Simulation summary

PBE gives LiLaP2O7 (I-4m2) (keeping the LiLaSb2O7 lattice) (remark: doubtful) a density of states within about 0.4 eV of the Fermi level of 0.137 states/eV per atom.
revPBE predicts that SrInGe (Pnma) ([100] axis strained uniaxially by +3%) has a density of states within about 0.4 eV of the Fermi level of 0.351 states/eV per atom.
GFN1-xTB (tight binding) predicts that WMo2ReS8 (Pmm2) ([010] axis strained uniaxially by -1.2%) (remark: doubtful: it relaxed to a cell whose proportions differ from the given one's by over 8%) has a density of states within about 0.4 eV of the Fermi level of 0.212 states/eV per atom, an energy relative to the unstrained cell of 0.660 meV/atom and a uniaxial stress, positive in tension of -1.045 GPa.
RPBE gives TiTaWCo9 (P4mm) a density of states within about 0.4 eV of the Fermi level of 0.973 states/eV per atom.
rev-vdW-DF2 predicts that ZnIn2P2I2 (R3m) has a density of states within about 0.4 eV of the Fermi level of 0.341 states/eV per atom.
PBEsol predicts that WTi3O8 (Cm) has a density of states within about 0.4 eV of the Fermi level of 0.221 states/eV per atom.
r²SCAN predicts that W2Ta2GeSi7 (Pm) has a density of states within about 0.4 eV of the Fermi level of 0.227 states/eV per atom.
PBE gives NbMoGe2Si2 (Pm) ((001) in-plane biaxial strain of +0.75%) a density of states within about 0.4 eV of the Fermi level of 0.350 states/eV per atom, an energy relative to the unstrained cell of 1.803 meV/atom and a mean in-plane stress, positive in tension of 2.419 GPa.
PBE gives Pb3Hg3STe5 (Pmmm) (on the lattice of Pb3Sn3STe5) (remark: doubtful) a density of states within about 0.4 eV of the Fermi level of 0.383 states/eV per atom.
PBE predicts that Ti2NbMoAl12 (Pmmm) has a density of states within about 0.4 eV of the Fermi level of 0.290 states/eV per atom.
PBEsol gives WGeSi (P4mm) a density of states within about 0.4 eV of the Fermi level of 0.191 states/eV per atom.
MS2 predicts that NiIr (Fd-3m) (remark: doubtful: the average over energy may be far from the value at the Fermi level itself, and can even change the other way) has a density of states within about 0.4 eV of the Fermi level of 0.962 states/eV per atom.
vdW-DF gives AlB3P4 (Imm2) a density of states within about 0.4 eV of the Fermi level of 0.174 states/eV per atom.
SCAN predicts that hafnium monosilicide (Pnma) (keeping the TiSi lattice) has a density of states within about 0.4 eV of the Fermi level of 0.206 states/eV per atom.
PBEsol predicts that TiTaGeSi3 (C222) ((010) in-plane biaxial strain of -4.5%) has a density of states within about 0.4 eV of the Fermi level of 0.290 states/eV per atom, an energy relative to the unstrained cell of 99.07 meV/atom and a mean in-plane stress, positive in tension of -26.29 GPa.
r²SCAN gives CoCu2Au3In6 (P2/m) a density of states within about 0.4 eV of the Fermi level of 0.399 states/eV per atom.
PBEsol predicts that Fe2CoNi (P4/mmm) has a density of states within about 0.4 eV of the Fermi level of 1.079 states/eV per atom, a spin polarisation near the Fermi level of -68.57 % and a largest spin moment on one atom of 2.721 μB.
rVV10 gives PbSnCl6 (Pmma) (remark: doubtful) a density of states within about 0.4 eV of the Fermi level of 0.603 states/eV per atom.
PBEsol gives Ti3VO8 (C222) (-3% uniaxial deformation along [100], cell otherwise fixed) (remark: doubtful) a density of states within about 0.4 eV of the Fermi level of 0.277 states/eV per atom and a spin polarisation near the Fermi level of 84.70 %.
revPBE gives Zr3Fe6Sn2C (P-3m1) a density of states within about 0.4 eV of the Fermi level of 0.697 states/eV per atom.
rev-vdW-DF2 gives GeSiCSn (P3m1) a density of states within about 0.4 eV of the Fermi level of 0.301 states/eV per atom.
PBE+D3(BJ) predicts that Sn4S3SeTe4 (P3m1) (+5.4% shear, axes [11-20] and [1-100]) (remark: doubtful: the average over energy may be far from the value at the Fermi level itself, and can even change the other way) has a density of states within about 0.4 eV of the Fermi level of 0.401 states/eV per atom.
PBE predicts that Ni4B3 (C2/c) has a density of states within about 0.4 eV of the Fermi level of 0.449 states/eV per atom.
PBE predicts that CuSeS (Pca2_1) ((001) in-plane biaxial strain of +2%) has a density of states within about 0.4 eV of the Fermi level of 0.576 states/eV per atom, an energy relative to the unstrained cell of 4.067 meV/atom and a mean in-plane stress, positive in tension of 1.593 GPa.